First-principles data

At the SevenNet-0 (machine-learned potential) level, BiTaO4(110) (I4_1/amd) (7.9 Å film) shows a specific surface energy of 0.6 J/m2.

At the PBE level, a neutral N interstitial in MoIr (P-6m2) (36-atom cell) shows a N(E) within ~0.4 eV of E_F of 0.735 states/eV per atom.

According to LDA, a (111)-oriented film of LiZn (about 14 Å thick, with Cd for the outermost Zn) has a N(E) within ~0.2 eV of E_F of 0.429 states/eV per atom.

At the PBEsol level, Nb8C3N3 (C222) (remark: doubtful: it includes the strain energy of another functional's geometry) shows a formation enthalpy of -0.9 eV atom⁻¹.

According to LDA, an ultrathin sheet of PbSn3O4 (P4mm) (1 layer) (remark: doubtful) has an E_vac − E_CBM of 2.0 eV.

According to PBE, the (110) surface of MgSc2Al (Fm-3m) (7.3 Å film) (remark: doubtful: it includes the strain energy of another functional's geometry) has a specific surface energy of 1.2 J/m2.

According to PBEsol, BaPb2As2O8 (P1) has a mass density of 6.947 g/cm3, an avg. NN distance r_NN of 1.886 angstrom, an a-axis length of 5.605 angstrom, a unit-cell edge length b of 5.768 angstrom, a c-axis length of 7.615 angstrom and an average distance d_avg from Pb to the 5 nearest atoms of 2.559 angstrom.

According to PBEsol, ordered In0.2Al0.8Sb(11-20) (R3m) (8.8 Å film) has an ionisation energy of 4.8 eV.

At the PET-OMat-S (machine-learned potential) level, an Au dopant on a Pt site in Mg3Pt2Al (Fd-3m) (1 in 8) shows an energy of substitution of 0.9 eV.

According to LDA, GeSc2Te4(100) (I-4m2) (8.9 Å film) has an E_vac − E_CBM of 4.5 eV.

At the PBEsol level, the (010) surface of HfMoAs4 (Cm) (10.1 Å film) shows a specific surface energy of 1.6 J/m2.

At the PBE level, a neutral Ga-on-In antisite (site 2 of 4) in a sheet of In4Ga2Se5S (36-atom cell) shows a theoretical max. energy gap near E_F of 1.742 eV and a theoretical gap between the highest occupied and lowest unoccupied levels of 1.742 eV.

At the PET-OMAD-S+D3(BJ) (machine-learned potential) level, an ultrathin sheet of 3R-MoSe2 (2 layers) shows an energy of cleavage of 0.9 J/m2.

At the PBEsol+D3 level, the (100) surface of Al2Cu (C2/m) (6.7 Å film) (remark: doubtful: it includes the strain energy of another functional's geometry) shows a specific surface energy of 1.4 J/m2.

At the r2SCAN+SOC level, a neutral Si vacancy (next to 1 Mo, 5 Si, 3 V and 1 W) in VWMoSi6 (Fmm2) (27-atom cell, from the pure elements) (remark: doubtful: it includes the strain energy of another functional's geometry) shows a formation energy E_f of 3.1 eV.

At the rev-vdW-DF2 level, an ultrathin sheet of rhombohedral MoS2 (3 layers) shows a hole effective mass m_h* harmonically averaged over directions of 0.868 m_e.